Ge₂SSe in R3̄m, No. 166, P = 6 GPa | PBE | volume: 20 Å³ per atom
TiGa₂ in P6/mmm, No. 191 | PBEsol | volume: 15 Å³ per atom
H12CuSnN2O6 in P-1, +3% biaxial strain in the (100) plane | PBEsol+D3 | net magnetic moment: 0.0 μB per atom
CoFe in Cmmm, No. 65 | MEAM (force field) | energy relative to the Imma structure: 5.45 meV/atom
GaAl₂N₃ in Cm, No. 8, (001) biaxial strain, ε = +0.5% | PBE | hole mass (harmonic mean over directions): 0.622 m_e | energy relative to the unstrained cell: 0.588 meV/atom | mean in-plane stress, positive in tension: 1.817 GPa
MgHgZn2O4 in Ima2 | MACE-MPA-0 (machine-learned potential) | shear modulus (Hill average): 27.01 GPa | Young's modulus (Hill average): 74.11 GPa
Ge₂Au₂Te₅ in P3̄m1, No. 164 | rVV10 | density: 7.993 g/cm³ | mean distance to the nearest neighbour: 2.956 Å | lattice constant a: 4.272 Å | lattice constant c: 15.47 Å | mean distance from the Au site to its 6 nearest neighbours: 2.940 Å
SnGeO₂ in Cm, No. 8 | LDA | formation energy: -1.2 eV per atom
FeNi2F9 in P-3m1 | r2SCAN | net magnetic moment: 0.0 μB per atom
Pb₃ZrHf₂O₉ in Amm2, No. 38 | WC | computed band gap: 2.5 eV
Ge₃S₄Se₂, two-dimensional (2D) nanosheet, using the Sn₃S₄Se₂ cell parameters | PBE (remark: doubtful) | electron affinity: 5.8 eV
ScGeSbTe₄ in Cmme, No. 67, (001) in-plane biaxial strain of +1.6%, no out-of-plane cell relaxation | LDA | energy relative to the unstrained cell: 5.261 meV/atom | mean in-plane stress, positive in tension: 1.667 GPa
EuScMn₄P₄ in P2/m, No. 10 | SevenNet-0 (machine-learned potential) | volume: 16 Å³ per atom
Cs₂RbAsBr₆ in Fm3̄m, No. 225 | r2SCAN | hole mass (harmonic mean over directions): 1.149 m_e
Y6InGaN8 in C2/m, -0.8% uniaxial strain along [010] | MACE-MPA-0 (machine-learned potential) | volume: 14 Å³ per atom
fluorite-type Al₂Cu in Fm3̄m, No. 225, (001) in-plane biaxial strain of -3%, no out-of-plane cell relaxation | EAM (force field) | energy relative to the unstrained cell: 38.03 meV/atom | mean in-plane stress, positive in tension: -13.69 GPa
wurtzite SiGe in P6₃mc, No. 186, (0001) biaxial strain, ε = +3% | SCAN | volume: 22 Å³ per atom
ZnTe | PBE | shear modulus (Hill average): 22.53 GPa | Young's modulus (Hill average): 57.85 GPa | elastic constant C11: 64.30 GPa | elastic constant C12: 34.68 GPa | elastic constant C44: 29.85 GPa [observed: shear modulus 23 GPa (polycrystal, 298 K), Young's modulus 61.1 GPa, C11 71.3 GPa (cubic), C12 40.9 GPa (cubic), C44 31.2 GPa (300 K)]
In2GaAlP4 in P1, P1 order with 50% unlike pairs | PBE (remark: doubtful: it includes the strain energy of another functional's geometry) | energy relative to the Cm order with 46% unlike pairs: -7.085 meV/atom
WNb₂ in Fmmm, No. 69 | WC | computed band gap: 0.0 eV
GaAl₃O₆ in R3, No. 146, under uniaxial strain of +3% in the [0001] direction, other dimensions fixed | PBEsol | mean electron effective mass: 0.36 electron masses
WReS4 in Cm, +3% biaxial strain in the (100) plane | PBE+D3(BJ) (remark: doubtful: the average over energy may be far from the value at the Fermi level itself, and can even change the other way) | density of states within about 0.2 eV of the Fermi level: 0.507 states/eV per atom
WSnS2Te2 in Imm2, -0.5% biaxial strain in the (100) plane | PBEsol | density of states within about 0.4 eV of the Fermi level: 0.453 states/eV per atom | energy relative to the unstrained cell: 0.260 meV/atom | mean in-plane stress, positive in tension: -0.229 GPa
ZrSnSe4, sheet, +2.4% uniaxial strain in its plane, at right angles to a shortest lattice vector | SevenNet-0 (machine-learned potential) | energy relative to the unstrained cell: 2.207 meV/atom | uniaxial stress, positive in tension: 0.696 N/m